Simulation summary

* RbKMoCl4Br2 (space group C2), -1.2% uniaxial strain along [001]: PBEsol+DMFT calculated band gap 0.00 eV